First-principles data

Q: What does PBEsol give for BaCaBiBr (R-3m)?
A: The mean electron effective mass is 0.64 electron masses.

Q: What does r2SCAN give for MgCdS2 (P3m1) (-1% biaxial strain parallel to (10-10))?
A: The mean electron effective mass is 0.22 electron masses.

Q: What does rVV10 give for W2N3Cl3 (Pm) (remark: doubtful)?
A: The mean electron effective mass is 1.55 electron masses.

Task: estimate the PBEsol result for TiSn3S7Se (R3m) (+2% axial strain along [0001] at fixed cross-section).
Answer: mean electron effective mass 0.63 electron masses